| Compound | Space group | Case | Method | Remark | Result |
|---|---|---|---|---|---|
| OSiMe3- and OH-terminated amorphous SiO2 (2.1 and 2.1 per nm², respectively) | - | C atom (in C4H8O; bonded to 3 H and C) of reacted butanal (turned into C5H11O (with CH3 from the slab, on Si)), θ = 0.69 nm⁻² | r2SCAN ΔSCF on r2SCAN+rVV10 geometries | not checked against measurements; one small patch, and a learned potential made the glass; the surface is metastable, as it has a lower form; other products may be lower | core-level C 1s binding-energy shift (relative to C bonded to 3 H and C in gaseous butanal) -1.29 eV; initial-state part of the C 1s shift (relative to C bonded to 3 H and C in gaseous butanal) -0.49 eV; final-state (screening) part of the C 1s shift (relative to C bonded to 3 H and C in gaseous butanal) -0.80 eV |
| N1 Nb1 | Fm-3m | under uniaxial strain perpendicular to (110), in-plane lattice parameters fixed | r²SCAN | not checked against measurements; in r2SCAN the structure is unstable, or nearly so, even before it's strained; earlier instabilities weren't tested | ideal strength in uniaxial strain (first peak of the true stress) 49.7 GPa; engineering tensile strain at the peak stress 39 %; ratio of the ideal strength to the longitudinal modulus 0.103 |
| hcp Co | P63/mmc | diffusion of the Re_Co-V_Co complex, path: the lowest for long-range travel | RPBE | a rival form or path lies close; this method missed its lab check | lowest principal value of the saddle's elastic dipole less the ground state's orientation average (positive if it expands the crystal) -1.5 eV; middle principal value of the saddle's elastic dipole less the ground state's orientation average (positive if it expands the crystal) 3.3 eV; highest principal value of the saddle's elastic dipole less the ground state's orientation average (positive if it expands the crystal) 6.4 eV |
| C | Fd-3m | Mg on C's site next to a vacancy of C, charge -2, spin 1, about D3d symmetry, nucleus: C with 4 C at 1.53 to 1.55 Å, 2.43 Å from the atom with the most spin, mean of 6 alike | PBEsol on HSE06 geometries | - | isotropic ¹³C hyperfine coupling a 6.29 MHz; axial ¹³C hyperfine coupling b (A∥ = a + 2b) 1.05 MHz; net spin on the atom (in its Voronoi cell) 0.015 electrons |
| Pt | Fm-3m | Br_i migration | r²SCAN | not checked against measurements; run without spin, though r2SCAN would give the crystal moments; the small cell strains the interstitial, raising its energy; the small cell strains the saddle, raising its energy | migration barrier for diffusion in three dimensions (without zero-point energy) 0.48 eV; migration barrier for diffusion in three dimensions (with zero-point energy) 0.46 eV |
| intergranular diffusion of Si along the Σ9 (221)[1-10] symmetric tilt boundary in fcc Ir | - | - | RPBE | the same calculation in r2SCAN missed its lab check | activation energy including any defect formation (along [1-10]) 0.88 eV; activation energy including any defect formation (along [11-4]) 2.68 eV; activation energy in the easiest direction minus the bulk's -2.10 eV; activation energy in the easiest direction minus the bulk's, plus the segregation energy -2.77 eV |
| cubic Y2O3 | Ia-3 | Ge on Y's site next to Si on Y's site, charge +2, on the Y site with 6 O at 2.25 to 2.33 Å, atom: Ge with 4 O at 1.78 to 1.82 Å, part of the defect | r²SCAN | - | Bader charge of Ge (ground state) 2.40 e |
| gaseous GaPhCl2 | - | name: dichloro(phenyl)gallium | binary-encounter-Bethe (BEB) theory on G0W0 levels//ωB97X-D3(BJ) | not checked against measurements | electron energy at the peak of the ionization cross section 72 eV |
| Ga1 N1 | - | gallium-site lithium complexed with gallium-site boron, charge -1, C1 symmetry, local vibrational mode: the highest of 9 | r²SCAN | may lie within the host's longitudinal optical band | harmonic wavenumber 783 cm-1; harmonic wavenumber (¹⁰B in place of ¹¹B at the defect's B) 802 cm-1 |
| the aqueous cleavage of the Mo-O bond of MoO2(OH)-OMoO2OH (a cluster model of MoO3) by HF | - | no further explicit waters, etchant at 1 mol/L, a path on which the metal first binds the new group | r2SCAN-D4/SMD//B3LYP-D4 | this method missed its lab check; includes the metal's uptake of water; the metal may hold too few waters; forms with a further bridge, which can be much lower, were left out | Gibbs energy of the reactant complex relative to the separated reactants (25 °C) 5.7 kJ/mol; Gibbs energy of the first transition state relative to the separated reactants (Mo-F forms and H transfer, 25 °C) 24.2 kJ/mol; Gibbs energy of the intermediate relative to the separated reactants (with the bond whole and a new group other than water on the metal, 25 °C) -24.3 kJ/mol; Gibbs energy of the second transition state relative to the separated reactants (Mo-O breaks, 25 °C) 11.2 kJ/mol; Gibbs energy of the product complex relative to the separated reactants (25 °C) 4.4 kJ/mol |
| SnS2 | P-3m1 | 1T polytype, in shear on (0001) along [1-100], other stresses relaxed | r2SCAN+rVV10 | the indices depend on the axes' setting, which may be turned 180° about c from the usual one | stiffness of the softest long-wavelength acoustic wave (at 7% shear strain) 0.4 GPa |
| wurtzite AlN | P63mc | Ti on Al's site, charge 0, spin 1/2, about Cs symmetry | DD-PBE0 on HSE06 geometries | - | net spin on all the Al atoms 0.05 electrons; net spin on all the N atoms 0.08 electrons; net spin on all the Ti atoms 0.87 electrons |